First-principles data

Ti5Sn3 (P63/mcm), Pb substituting for Ti (8-fold site), 1 in 20 by PBEsol -> substitutional energy 3.04 eV